Calculations on InGa3Al2P6 in Pm, No. 6 with GW (G0W0 from PBE) yield a calculated E_g^dir of 2.189 eV.